First-principles data

| Compound | System | Functional | Remark | Initial-state Ga 1s binding-energy shift (relative to its element's mean in the defect-free film) [eV] | Initial-state Ga 1s binding-energy shift (relative to the same atom without the defect) [eV] |
|---|---|---|---|---|---|
| amorphous ternary oxide containing gallium and zinc in a mole ratio of 5 to 1 | Ga atom (bonded to 4 O; 3.54 Å from the defect) at interstitial H (charge -1; as H on metal; nearest metals Ga at 1.6 Å, Zn at 2.2 Å, Zn at 2.8 Å, Ga at 2.9 Å and Ga at 3.0 Å) | DFT (r2SCAN) | not checked against measurements; a learned potential made the glass; usually not the lowest form at this charge; without the cell's charged background, about 0.2 eV higher per unit of positive charge; with the core hole its sign may differ | 0.10 | 0.03 |